* tetragonal Ni-Au-Cu compound NiAu4Cu5 (P4/mmm, No. 123), (1 0 1) facet, 11.0 Å thick film: hybrid DFT (HSE06) (remark: doubtful: it includes the strain energy of another functional's geometry) surface energy γ 1.3 J/m²
* CoNiSi2 (Pmc21), (010) surface, 17.3 Å film: r2SCAN+rVV10 theoretical band gap 0.0 eV
* Fe3Pd5 (Cmmm), neutral Pd-on-Fe antisite (next to 2 Fe and 10 Pd), 32-atom cell, Fe-rich: PET-OMat-S (machine-learned potential) formation energy E_f 0.1 eV
* 9R-barium ruthenate (R-3m, No. 166), Pb_Ru (site 2 of 2), 1 in every 6 substituted: DFT (PBEsol) substitution energy 1.6 eV
* La4Y4Sc (I4/mmm), (001) surface, 10.1 Å film: hybrid DFT (HSE06) (remark: doubtful: it includes the strain energy of another functional's geometry) surface energy γ 0.8 J/m²
* orthorhombic magnesium lanthanum oxide MgLa2O4 (Cmce, No. 64), (1 1 0) facet, 10.0 Å thick film: DFT (PBEsol) E_vac − E_CBM 1.6 eV
* CrN (I4/m): DFT (r2SCAN) electronic density of states near the Fermi level (within about 0.4 eV) 0.692 states/eV per atom
* monoclinic zirconium tin selenide ZrSnSe4 (C2/m, No. 12), nanosheet, layer number N = 1: rev-vdW-DF2 ΔE_f -0.7 eV atom⁻¹
* RbBrCl2 (R-3m), neutral Br-on-Cl antisite, 48-atom cell, from the pure elements: SevenNet-l3i5 (machine-learned potential) formation energy E_f 0.2 eV
* orthorhombic Nb-Pt compound Nb2Pt3 (Immm, No. 71), (0 0 1) facet, 14.2 Å thick film: rev-vdW-DF2 electron work function 5.5 eV
* trigonal La3N2S (P-3m1, No. 164): vdW-DF3-opt1 theoretical band gap 0.0 eV
* K2ThF6 (P-62m), neutral F vacancy (10-fold site), 27-atom cell, from the pure elements: DFT (PBEsol) formation energy E_f 6.4 eV
* cubic Mo-Ir compound MoIr7 (Fm-3m, No. 225), Co_Ir (next to 12 Ir), 1 in every 28 substituted: DFT (r2SCAN) electronic density of states near the Fermi level (within about 0.4 eV) 0.760 states/eV per atom, spin polarization around the Fermi energy -0.92 %
* KCuFCl2 (I4/mcm), (100) surface, 10.5 Å film: DFT (r2SCAN) average nearest-neighbour interatomic distance 2.292 Å, separation of the film's two opposite outermost atomic planes 10.23 Å, shortest interatomic contact 1.940 Å
* trigonal lead manganese oxide PbMn2O6 (P-31m, No. 162), (11-20) facet, 9.8 Å thick film: HSE12s (remark: not the ground state) magnetic moment per atom 0.6 μ_B/atom
* monoclinic calcium palladium arsenide CaPdAs2 (P21/m, No. 11), P_As (4-fold site), 1 in every 16 substituted: DFT (r2SCAN) a-axis length 4.278 Å, b-axis lattice constant 4.679 Å, lattice parameter c 8.548 Å, average nearest-neighbor distance at the 4-coordinate dopant site 2.421 Å, change in average atomic volume -0.657 %
* orthorhombic copper zinc germanium sulfide: M05-2X median of the energy distribution of optical transitions 9.952 eV
* monoclinic thallium iron sulfide TlFeS2 (C2/m, No. 12), neutral Tl_i, 32-atom supercell: DFT (r2SCAN) spin polarization around the Fermi energy 81.75 %, net μ_spin per cell 25 Bohr magnetons, maximum atom-resolved spin moment 2.779 Bohr magnetons
* hexagonal alumina (P63/mmc, No. 194), (10-10) facet, 5.2 Å thick film: hybrid DFT (HSE06) theoretical band gap 4.8 eV; vs expt.: bulk Al2O3 (α, R-3c): band gap 8.8 eV (300 K)
* rhombohedral Hf-Zn compound Hf6Zn7 (R-3m, No. 166): vdW-DF3-opt2 (remark: doubtful: it includes the strain energy of another functional's geometry) ΔE_f -0.2 eV atom⁻¹
* Rh7Pt (Fm-3m), Co substituting for Pt, 1 in 4: hybrid DFT (HSE06) substitution energy -0.4 eV
* Sr2IrNi (R3m), neutral Sr interstitial, 28-atom cell: DFT (r2SCAN) largest displacement of a host atom 0.507 Å
* orthorhombic La-Ir-Cu compound La2Ir2Cu (Immm, No. 71), (1 0 0) facet, 4.3 Å thick film: DFT (r2SCAN) electron work function 2.6 eV
* monoclinic HBiSe2O6 (Cc, No. 9): HSEsol+SOC theoretical band gap 4.1 eV
* rhombohedral CdAlSbS (R3m, No. 160), (11-20) facet, 4.3 Å thick film: N12 E_vac − E_CBM 3.0 eV
* monoclinic In5Ga2P4As3 (Cm, No. 8), O_P (site 3 of 4), 1 in every 12 substituted: r2SCAN+rVV10 (remark: doubtful: the moment doesn't fit the electron count, so bands are partly filled on this k-mesh) net μ_spin per cell 0.839 Bohr magnetons, maximum atom-resolved spin moment 0.048 Bohr magnetons
* Rh-Pt-Pd compound RhPtPd4, thin (001)-oriented layer, around 13 Å in thickness, indices relative to the ordered structure's axes, outermost Pd exchanged for Ag: DFT (r2SCAN) (remark: doubtful) electron work function 4.6 eV
* tetragonal titanium copper hydride Ti2CuH2 (I4/mmm, No. 139), Ni_Cu, 1 in every 5 substituted: optPBE-vdW (remark: doubtful: it relaxed to a cell whose proportions differ from the given one's by over 8%) substitution energy -0.5 eV
* cubic Zr-Co compound ZrCo5 (F-43m, No. 216), neutral V_Zr, 24-atom supercell: DFT (PBEsol) electronic density of states near the Fermi level (within about 0.4 eV) 1.355 states/eV per atom, spin polarization around the Fermi energy -68.58 %, net μ_spin per cell 29.46 Bohr magnetons, maximum atom-resolved spin moment 1.798 Bohr magnetons
* monoclinic ordered KI1.5Br0.5 (C2/m, No. 12): MACE-MPA-0 (machine-learned potential) volume 53 Å³/atom
* tetragonal Cr-Rh-Ni compound Cr4Rh4Ni5 (I4/m, No. 87), (1 1 0) facet, 13.0 Å thick film: DFT (r2SCAN) magnetic moment per atom 0.9 μ_B/atom
* monoclinic platinum nickel silicide Pt2Ni3Si2 (C2/m, No. 12): LDA+SOC electronic density of states near the Fermi level (within about 0.4 eV) 0.540 states/eV per atom